compound, space group, system, functional, remark, result
the reaction CH3CNCH2* → CH3CNCH* + H* on Co/Si-terminated CoSi2(110), -, -, r2SCAN+rVV10//rev-vdW-DF2, the same calculation in rev-vdW-DF2 missed its lab check, activation barrier from the adsorbed reactant 0.89 eV
β-Ga2O3, -, "In-on-Ga substitution next to a Fe-on-Ga substitution, charge 0, spin 5/2, on the Ga site with 6 O at a mean 2.00 Å and the Ga site with 6 O at a mean 2.00 Å, about C1 symmetry, nucleus: Ga with 4 O at 1.82 to 1.85 Å, 3.35 Å from the atom with the most spin", r2SCAN on HSE06 geometries, -, quadrupole coupling eQVzz/h of ⁶⁹Ga 12.6 MHz; net spin on the atom (in its Voronoi cell) 0.009 electrons
amorphous Zr2Al2O7 with one added In atom, -, "charge state +1, E_F at midgap, averaged over the lowest-energy site of each cell", PBEsol on r2SCAN geometries, not checked against measurements; a learned potential made the glass, solution energy (against bulk In) 1.05 eV; solution energy (against a free In atom) -1.68 eV
Ga1 Sb1, F-43m, "substitutional Be on the Ga site at the Ga-core 90° Shockley partial, Burgers vector 1/6⟨112⟩, line along ⟨110⟩, glide plane (111), core structure: glide set, with the double-period reconstruction, one defect per 17.3 Å of line", HSE06 on r2SCAN geometries, not checked against measurements; an electronic state is unsure, "most stable charge state (at the core, Fermi level at mid-gap) -1 e; most stable charge state (in the bulk, Fermi level at mid-gap) -1 e"
Ru, P6_3/mmc, "ordered alloy with vanadium at a site fraction x = 1/16 on the ruthenium sublattice, charge-neutral Ru15V cell with P-6m2 symmetry, under [0001] uniaxial tensile stress, remaining stresses zero", r2SCAN meta-GGA, -, "transverse strain (along [2-1-10], at 1% tensile strain) -0.2 %; transverse strain (along [2-1-10], at 2.5% tensile strain) -0.5 %; transverse strain (along [2-1-10], at 5% tensile strain) -1.0 %; transverse strain (along [2-1-10], at 7.5% tensile strain) -1.4 %; transverse strain (along [2-1-10], at 8.8% tensile strain) -1.6 %; transverse strain (along [2-1-10], at 10% tensile strain) -1.7 %"
pristine β-Si3N4(0001), -, "N atom (bonded to 2 C and Zr) of intact adsorbed Zr(NMe2)4, coverage = 0.67/nm2", HSE06 ΔSCF on r2SCAN+rVV10 geometries, "not checked against measurements; the surface is metastable, as it has a lower form; partly dissociated, with a bond stretched by over 18%", core-level N 1s binding-energy shift (relative to N bonded to 2 C and Zr in gaseous Zr(NMe2)4) 0.53 eV
diffusion of the pair of substitutional W and a vacancy on Al sites along the Σ3 (111)[1-10] symmetric tilt grain boundary in CsCl-type IrAl, -, -, r2SCAN meta-GGA, not checked against measurements, "migration barrier (along [1-10]) 2.09 eV; migration barrier (along [11-2]) 2.09 eV; migration barrier in the easiest direction minus the bulk's -1.96 eV; migration barrier in the easiest direction minus the bulk's, plus the segregation energy -2.78 eV"
hydroxylated α-Al2O3(0001) with 15.3 bridging OH per nm², -, "reaction O-H* + AlMeCl2 → O-AlCl2* + CH4 (first ligand exchange), cell area 1.37 nm²", HSE06-D3(BJ)//r2SCAN+rVV10, -, "lowest unoccupied level of the slab (after the step, with any gaseous product gone, relative to vacuum) -1.62 eV"
C-type Sc2O3, -, "Li-on-Sc substitution, at the 8a Wyckoff position with 6 O nearest neighbours, average distance 2.12 Å", r2SCAN meta-GGA, -, "distance from the Li atom to its nearest neighbour, O (charge +2) 1.94 Å; displacement of the Li atom from the lattice site (charge +2) 0.82 Å; distance from the Li atom to its nearest neighbour, O (charge -1) 2.01 Å; displacement of the Li atom from the lattice site (charge -1) 0.21 Å"
an O vacancy with 2 N in place of 2 O beside it near the interface of amorphous La2O3 on amorphous SiO2, -, 1.8 Å into the amorphous La2O3 from interface 1, HISS, one site in one model; shallow levels aren't counted; involves a charge at which two N have bonded as N2 or its anion; the defect moves or rebonds away from this site; includes a wider rearrangement of the stack, stable charge with the Fermi level at the VBM of amorphous La2O3 6 e; stable charge with the Fermi level at the CBM of amorphous La2O3 -2 e
C, Fd-3m, "N on C's site next to a vacancy of C, in the lowest form on its migration path", HSE06 hybrid DFT, a rival form or path lies close; the same calculation in r2SCAN missed its lab check, "relaxation volume (charge -1, Fermi level at the valence band top) -0.1 Å³; relaxation volume (charge -1, Fermi level at the conduction band bottom) -0.9 Å³"
rock-salt MgO with 1 Be for Mg in 16 formula units, -, "(001) film clamped to the lattice of TiN, space group Cm, pseudocubic axes a ≤ b", r2SCAN+rVV10, this method missed its lab check; r2SCAN+rVV10 missed a lab check of how strain shifts anatase's soft mode, soft-mode frequency along a 353 cm-1; soft-mode frequency along b 353 cm-1; soft-mode share of the ionic permittivity along a 0.11; soft-mode share of the ionic permittivity along b 0.11; soft-mode share of the ionic permittivity along c 0.16
"loss of one H atom from adsorbed CH3N(CH2)CH3 to the surface, forming CH3N(CH2)CH2* and H*, on Al-terminated Ni2Al3(10-11)", -, -, harmonic transition-state theory on RPBE//rev-vdW-DF2, -, "log10 of the forward rate constant in s⁻¹ (200 °C) -1.4; log10 of the forward rate constant in s⁻¹ (300 °C) 1.1; log10 of the forward rate constant in s⁻¹ (400 °C) 2.8; log10 of the backward rate constant in s⁻¹ (300 °C, per site at unit coverages) -3.1"
amorphous In-Zn oxide (In:Zn = 1:5), -, "O atom (neighbours Zn at 1.98 Å (which has 4 O), Zn at 2.05 Å (4 O), Zn at 2.05 Å (4 O), In at 2.22 Å (5 O); 2.46 Å from the defect) at an O vacancy (charge +2; the missing O was bonded to 1 In and 3 Zn; nearest metals Zn at 2.2 Å, In at 2.3 Å, Zn at 2.3 Å, Zn at 2.5 Å and Zn at 3.3 Å), 1 eV broadening, energy scale calibrated to ZnO's measured peak", r2SCAN with a full core hole, not checked against measurements; a learned potential made the glass, peak cross-section of the O K-edge absorption (the only peak) 1.20 Mb
"Ta-doped β-Ga2O3 (C2/m, 4.17% of Ga sites substituted, 1.6×10²¹ cm⁻³)", -, "ordered array of neutral impurities, 6 nearest-neighbor O, pure host's r2SCAN lattice, local symmetry C_s, spin-orbit coupling neglected", r2SCAN meta-GGA, not checked against measurements, Fermi level above the conduction band edge (undoped host with as many electrons in rigid bands) 1.358 eV; density of states at the Fermi level (undoped host with as many electrons in rigid bands) 2.3e+21 per eV per cm³
reaction Rh(acac)(cod)* → Rh(acac)* + cod* on Rh(211) precovered with 7.9 O per nm², -, "1.78 nm² cell, acac: acetylacetonate, cod: 1,5-cyclooctadiene", rev-vdW-DF2, this method missed its lab check on clean surfaces' barriers; the surface itself rearranges; DFT didn't follow the whole path, activation barrier from the adsorbed reactant 1.37 eV
amorphous indium gallium zinc oxide with an atomic ratio of In:Ga:Zn = 5:1:3, -, "O atom (bonded to 2 In and 1 Zn; 2.96 Å from the defect) at an O vacancy holding one H (charge -1; as H on metal; the missing O was bonded to 2 In and 2 Zn; nearest metals In at 1.6 Å, In at 2.0 Å, Zn at 2.1 Å, Zn at 3.2 Å and Zn at 3.5 Å)", r2SCAN meta-GGA, "not checked against measurements; a learned potential made the glass; metals trap two of the electrons, and in HSE06 such forms are almost never as stable as charge +1; without the cell's charged background, about 0.2 eV higher per unit of positive charge; with the core hole its sign may differ", initial-state O 1s binding-energy shift (relative to its element's mean in the defect-free film) 0.01 eV; initial-state O 1s binding-energy shift (relative to the same atom without the defect) 0.04 eV
Mg_Ti at the (131) twin boundary in C54 TiSi2, -, "areal solute density 1/0.73 nm⁻², indices referred to a cell with a < b < c", RPBE, not checked against measurements, segregation energy from a substitutional site in bulk TiSi2 (negative if bound) (most stable site) -0.48 eV
zinc-blende GaAs, -, "Fe interstitial defect, charge +1, spin 3/2, about C3v symmetry, nucleus: Ga with 4 As at 2.45 to 2.47 Å, 4.75 Å from the atom with the most spin, mean of 3 alike", r2SCAN on HSE06 geometries, the isotropic part lacks core polarization; in a test radical the isotropic part was over 25% off the all-electron value, isotropic ⁶⁹Ga hyperfine coupling a 10.8 MHz; axial ⁶⁹Ga hyperfine coupling b (A∥ = a + 2b) 0.90 MHz
CuAu-I ordered InGaAs2, P-4m2, "Ru on Ga's site, net spin 0 μB at charge +1 and 1 μB at charge 0", r2SCAN meta-GGA, one charge would lose its carrier to a band; such values missed their lab check, emission width at 0 K (hole capture at charge 0) 0.11 eV
tetragonal SrTiO3, I4/mcm, "Ag-on-Ti substitution, charge -1, spin 1, about C1 symmetry, nucleus: Ag with 6 O at 2.07 to 2.09 Å, part of the defect and with the most spin", r2SCAN on HSE06 geometries, some of the distortion may be the host's own, net spin on the atom (in its Voronoi cell) 0.818 electrons
amorphous Ga-Zn mixed oxide with a molar Ga-to-Zn ratio of 1:5, -, "Zn atom (bonded to 4 O; 3.91 Å from the defect) at an O vacancy with one H 2.6 Å away (charge -1; as H on metal; the missing O was bonded to 1 Ga and 2 Zn; the metals nearest to the vacant site are Zn at 1.4 Å, Zn at 1.5 Å, Zn at 1.8 Å, Ga at 2.5 Å and Zn at 2.9 Å)", HSE06 on r2SCAN geometries, "such values missed their lab check; a learned potential made the glass; it may ionize in a larger cell; metals trap two of the electrons, and in HSE06 such forms are almost never as stable as charge +1", quadrupole coupling C_Q of ⁶⁷Zn -15.2 MHz
(101) facet of SiO2 in the α-cristobalite phase capped with 4.9 OCH3 per nm², -, "B atom (in BCl2; bonded to 2 Cl, and to O of the surface) of reacted BCl3 (split into BCl2 (on O) and CH3Cl (with CH3 from the slab, with no bond to the surface)), coverage = 0.61/nm2", r2SCAN ΔSCF on r2SCAN+rVV10 geometries, "its lab check passed, but had no case like this; other products may be lower", "core-level B 1s binding energy (from the vacuum level of the adsorbate-free surface, calibrated to one measured line) 198.14 eV"
"bare WC(0001), ending in W", -, "ordered monolayer of the phosphonic acid C12H27O3P (R-PO(OH)2 → RPO3H* + ½ H2, R = dodecyl), 3.42 molecules per square nanometre, with 1 in the computational cell", r2SCAN+rVV10 on rev-vdW-DF2 geometries, this kind of calculation missed its lab check; such changes were mostly too negative, change in work function on coating -2.70 eV